We ran DFT-r2SCAN on the 54 In atoms in a-In-Ga-O (cation ratio In:Ga = 3:1) (pristine structure from quench run 6) (remark: not checked against measurements; a learned potential made the glass) and found that its standard deviation of the initial-state In 1s core-level shift across atoms is 0.29 eV, its lowest In 1s core-electron binding energy (CEBE) shift from the site average in the initial-state picture is -0.79 eV and its maximum ΔE_B(In 1s) (initial-state, relative to the atoms' mean) is 0.54 eV.